1. Zn4As2Se [P2/m]: r2SCAN+rVV10 mean atomic volume 21.0 Å^3/atom
2. ScRh3O6 [R-3]: DFT (r2SCAN) mean atomic volume 10.8 Å^3/atom
3. YScO2 [R-3m, #166]: DFT (r2SCAN) mean atomic volume 15.6 Å^3/atom
4. Ca3La2Fe2Nb2As2N6S [I4/mmm, #139]: DFT (r2SCAN) mean atomic volume 16.6 Å^3/atom
5. Cu2O(SeO3) [P41]: r2SCAN+U mean atomic volume 12.1 Å^3/atom
6. InAlSnO4 [Pnma, #62]: r2SCAN+rVV10 mean atomic volume 13.9 Å^3/atom
7. TiNbSn2 [Pmm2, #25]: DFT (r2SCAN) mean atomic volume 20.4 Å^3/atom
8. Ge2Nb2O9 [C2/c, #15], no spin: r2SCAN+rVV10 mean atomic volume 10.5 Å^3/atom
9. MnScTiO5 [P2_12_12_1, #19]: r2SCAN+U mean atomic volume 10.9 Å^3/atom
10. BaY2O4 [Fd-3m, #227]: DFT (r2SCAN) mean atomic volume 17.6 Å^3/atom
11. ScAs3S6 [P-1]: r2SCAN+rVV10 mean atomic volume 22.6 Å^3/atom
12. TaFeAl2 [P-3m1, #164]: DFT (r2SCAN) mean atomic volume 15.3 Å^3/atom
13. InRhTiO5 [Cc, #9]: DFT (r2SCAN) mean atomic volume 11.4 Å^3/atom
14. CrGe [P2_13, #198]: DFT (r2SCAN) mean atomic volume 14.7 Å^3/atom
15. ScWAs3 [Cm]: r2SCAN+rVV10 mean atomic volume 18.4 Å^3/atom
16. Nb2SeO6 [Cmm2, #35]: r2SCAN+rVV10 mean atomic volume 15.3 Å^3/atom
17. MgFeGa [C2/c, #15]: DFT (r2SCAN) mean atomic volume 15.3 Å^3/atom
18. Co2NbTe6 [R3m, #160]: r2SCAN+rVV10 mean atomic volume 24.8 Å^3/atom
19. ordered In0.5Al0.5Sb [P-4m2, #115]: r2SCAN+rVV10 mean atomic volume 31.8 Å^3/atom
20. HfTaMoSe6 [P3]: r2SCAN+rVV10 mean atomic volume 23.0 Å^3/atom
21. BiAl2Se5 [C2/m, #12]: r2SCAN+rVV10 mean atomic volume 26.5 Å^3/atom
22. Ti3MoAl2 [P4/mmm, #123]: DFT (r2SCAN) mean atomic volume 16.1 Å^3/atom
23. Cs4NaPbNS3 [P-1, #2]: DFT (r2SCAN) mean atomic volume 36.0 Å^3/atom
24. AlZrF7 [P2_1/c, #14], no spin: r2SCAN+U+rVV10 mean atomic volume 11.4 Å^3/atom